- ZrTi3O8 (No. 115), under uniaxial strain of +3% in the [001] direction: PBE strain averaged over the two transverse directions -0.930 %